First-principles data

amorphous phase of In-Ga-Zn-O with 3:2:1 cation stoichiometry, In atom (neighbours O at 2.06, 2.09, 2.15, 2.18 and 2.34 Å; nearest metal Zn at 3.01 Å), defect-free, quenched sample 2 by r²SCAN (remark: not checked against measurements; a learned potential made the glass) → ΔE_B(In 1s, initial state) with respect to the pristine-film In average 0.28 eV
the reaction CHOH* → CH* + OH* on Ni/Si-terminated NiSi(111) by harmonic transition-state theory on r2SCAN+rVV10//rev-vdW-DF2 (remark: the same calculation in rev-vdW-DF2 missed its lab check on barriers) → log10 of the forward rate coefficient in s⁻¹ at 200 °C 12.4, log10 of the forward rate coefficient in s⁻¹ at 300 °C 12.6, log10 of the forward rate coefficient in s⁻¹ at 400 °C 12.7, log₁₀(k_−1/s⁻¹), reverse step, per site with θ = 1 for each reacting adsorbate, T = 300 °C -4.6